DFT results

[DFT-PBEsol] rock-salt SrSe: isotropic shear modulus μ (Hill approximation) = 29.28 GPa, E_Hill = 72.34 GPa, elastic stiffness constant C11 = 107.0 GPa, elastic stiffness constant C12 = 14.83 GPa, elastic stiffness constant C44 = 21.42 GPa, ν (Hill average) = 0.235
[PET-OMat-S (machine-learned potential)] Nb5Mo (P4/mmm): isotropic shear modulus μ (Hill approximation) = 15.86 GPa, E_Hill = 46.22 GPa, elastic stiffness constant C11 = 256.0 GPa, elastic stiffness constant C12 = 147.5 GPa, elastic stiffness constant C13 = 144.1 GPa, elastic stiffness constant C33 = 246.7 GPa
[PET-OMAD-S (machine-learned potential)] Sr2PtPd (Fm-3m): isotropic shear modulus μ (Hill approximation) = 22.17 GPa, E_Hill = 58.53 GPa, elastic stiffness constant C11 = 77.17 GPa, elastic stiffness constant C12 = 42.84 GPa, elastic stiffness constant C44 = 26.31 GPa, ν (Hill average) = 0.320
[MACE-MPA-0 (machine-learned potential)] Al4Sn (I4/m): isotropic shear modulus μ (Hill approximation) = 17.06 GPa, E_Hill = 46.89 GPa, elastic stiffness constant C11 = 84.47 GPa, elastic stiffness constant C12 = 46.55 GPa, elastic stiffness constant C13 = 54.66 GPa, elastic stiffness constant C33 = 79.77 GPa
[PET-OMat-S (machine-learned potential)] orthorhombic Sn₄GePb₃ (Pmm2): isotropic shear modulus μ (Hill approximation) = 13.45 GPa, E_Hill = 35.45 GPa, ν (Hill average) = 0.318, isotropic aggregate VP = 2.788 km s⁻¹, speed of sound (shear waves, polycrystal) = 1.442 km s⁻¹, ΘD (elastic) = 143.6 K
[DFT-PBEsol] tetragonal La₂Y₂Ge₂O (I4/mmm): isotropic shear modulus μ (Hill approximation) = 41.81 GPa, E_Hill = 107.0 GPa, elastic stiffness constant C11 = 162.7 GPa, elastic stiffness constant C12 = 53.10 GPa, elastic stiffness constant C13 = 40.07 GPa, elastic stiffness constant C33 = 138.8 GPa
[PET-OMAD-S (machine-learned potential)] Cs2GeCl5I (I4mm): isotropic shear modulus μ (Hill approximation) = 6.53 GPa, E_Hill = 16.27 GPa, elastic stiffness constant C11 = 20.66 GPa, elastic stiffness constant C12 = 6.39 GPa, elastic stiffness constant C13 = 7.46 GPa, elastic stiffness constant C33 = 13.47 GPa
[DFT-PBEsol] rhombohedral CaAl₂P₂ (R-3m): isotropic shear modulus μ (Hill approximation) = 46.48 GPa, E_Hill = 114.5 GPa, elastic stiffness constant C11 = 146.4 GPa, elastic stiffness constant C12 = 33.49 GPa, elastic stiffness constant C13 = 37.94 GPa, elastic stiffness constant C33 = 128.5 GPa
[PET-OMat-S (machine-learned potential)] SrPdCd4 (P-6m2): isotropic shear modulus μ (Hill approximation) = 20.58 GPa, E_Hill = 54.43 GPa, elastic stiffness constant C11 = 72.58 GPa, elastic stiffness constant C12 = 37.13 GPa, elastic stiffness constant C13 = 37.46 GPa, elastic stiffness constant C33 = 92.39 GPa
[PET-MAD-S 1.6 (machine-learned potential)] trigonal Ti₂MoC₂Si (P3m1): isotropic shear modulus μ (Hill approximation) = 101.7 GPa, E_Hill = 257.8 GPa, elastic stiffness constant C11 = 275.9 GPa, elastic stiffness constant C12 = 98.81 GPa, elastic stiffness constant C13 = 154.1 GPa, elastic stiffness constant C33 = 324.7 GPa
[SevenNet-l3i5 (machine-learned potential)] tetragonal RuRh₂Pt (I-4m2): isotropic shear modulus μ (Hill approximation) = 92.99 GPa, E_Hill = 251.6 GPa, elastic stiffness constant C11 = 360.3 GPa, elastic stiffness constant C12 = 245.2 GPa, elastic stiffness constant C13 = 247.3 GPa, elastic stiffness constant C33 = 364.7 GPa
[PET-OMAD-S (machine-learned potential)] cubic VMo (Pm-3m), superlattice with a 1 + 1 repeat: isotropic shear modulus μ (Hill approximation) = 50.91 GPa, E_Hill = 141.6 GPa, ν (Hill average) = 0.390, isotropic aggregate VP = 5.698 km s⁻¹, speed of sound (shear waves, polycrystal) = 2.417 km s⁻¹, ΘD (elastic) = 337.6 K
[DFT-PBEsol] GaInSSe (R3m): isotropic shear modulus μ (Hill approximation) = 23.53 GPa, E_Hill = 61.41 GPa, elastic stiffness constant C11 = 89.30 GPa, elastic stiffness constant C12 = 41.20 GPa, elastic stiffness constant C13 = 34.83 GPa, elastic stiffness constant C33 = 74.88 GPa
[PET-OMAD-S (machine-learned potential)] wurtzite MgS (P6₃mc), starting prototype: wurtzite: isotropic shear modulus μ (Hill approximation) = 15.41 GPa, E_Hill = 42.33 GPa, relative total energy (P42/mnm phase taken as zero) = -29.14 meV per atom, ν (Hill average) = 0.373, isotropic aggregate VP = 6.058 km s⁻¹, speed of sound (shear waves, polycrystal) = 2.724 km s⁻¹
[DFT (LDA)] chalcopyrite AgTlSe2 (I-42d): isotropic shear modulus μ (Hill approximation) = 13.70 GPa, E_Hill = 37.94 GPa, elastic stiffness constant C11 = 64.67 GPa, elastic stiffness constant C12 = 50.37 GPa, elastic stiffness constant C13 = 49.99 GPa, elastic stiffness constant C33 = 65.53 GPa
[PET-OMAD-S (machine-learned potential)] rhombohedral CdInSbS (R3m): isotropic shear modulus μ (Hill approximation) = 18.74 GPa, E_Hill = 49.55 GPa, elastic stiffness constant C11 = 75.33 GPa, elastic stiffness constant C12 = 31.29 GPa, elastic stiffness constant C13 = 30.43 GPa, elastic stiffness constant C33 = 83.87 GPa